Simulation summary

formula & space group & system & theory & remark & result \\
\hline
(100)-oriented Fe$_{2}$Co$_{5}$ surface & #12 & thickness t = 8.1 Å & DFT (PBEsol) & - & work function 4.6 eV \\
Cr$_{3}$Si (trichromium silicide) & #225 & - & DFT (PBE) & doubtful & density of states within about 0.2 eV of the Fermi level 0.690 states/eV per atom; mean Fermi velocity 2.700 10⁵ m/s; spin polarisation near the Fermi level -23.21 %; largest spin moment on one atom 1.314 μB \\